Computed values

- Sn4SbP2 (R-3m, #166), (10-11) surface, slab thickness = 10.5 Å: DFT (PBEsol) DOS within ~0.2 eV of EF 0.447 states/eV per atom